Calculated properties

## AgSSeY (P2₁)
DFT-r2SCAN results
index of refraction (polarization at polar angle 86° from z, azimuth 0° from x): 2.637
index of refraction (polarization at polar angle 4° from z, azimuth 180° from x): 2.758
index of refraction for b-polarized light: 2.766